Simulation summary

We ran r²SCAN+rVV10 on the reaction O-H* + Si2H6 → O-SiH2(SiH3)* + H2 on a-HfO<sub>2</sub> slab with 6.7 surface OH per nm² (surface cell area 1.19 nm²) (remark: not checked against measurements; one patch of a glass that a learned potential made) and found that its ΔE, separated reactants → adsorbed products is -0.57 eV, its reaction energy to the fully separated products, referenced to the separated reactants is -0.46 eV and its desorption energy E<sub>des</sub> of the gas-phase product is 0.11 eV. When the reaction N-H* + HfCp(NMe2)3 → N-Hf(C5H5)(NMe2)2* + HNMe2 (HfCp(NMe2)3 = (cyclopentadienyl)tris(dimethylamido)hafnium) on α-cristobalite SiO2(101) with 4.9 NH2 per nm² (1.63 nm² cell) is calculated with rev-vdW-DF2//r²SCAN+rVV10 (remark: not checked against measurements; the slab has a lower form; the surface is metastable, as it has a lower form), the ΔE, separated reactants → adsorbed products is -0.64 eV, the reaction energy to the fully separated products, referenced to the separated reactants is -0.51 eV, the overall reaction energy, separated reactants to separated products (annealed surface) is -0.63 eV and the desorption energy E<sub>des</sub> of the gas-phase product is 0.13 eV. We ran r²SCAN+rVV10 on the reaction [C4H7O]* + Mo(CO)6 → [C4H7O]Mo(CO)5* + CO at a full inhibitor layer of butanal (bound by butanal → C4H7O* + ½ H2; 5.6 per nm²) on bare TiN(100) (1.78 nm² cell) (remark: not checked against measurements) and found that its ΔE, separated reactants → adsorbed products is 1.68 eV. When the reaction Ru(tmm)(CO)3 → Ru(tmm)(CO)2* + CO* (Ru(tmm)(CO)3 = tricarbonyl(trimethylenemethane)ruthenium) at a full inhibitor layer of butanethiol (bound by BuSH → C4H9S* + ½ H2; 5.9 per nm²), less one molecule per cell, on Cu (100), bare (surface cell area 1.01 nm²) is calculated with rev-vdW-DF2//r²SCAN+rVV10 (remark: not checked against measurements; a product has no bond to the surface, and might desorb; the reference layer relaxed to a lower form), the ΔE, separated reactants → adsorbed products is 1.48 eV.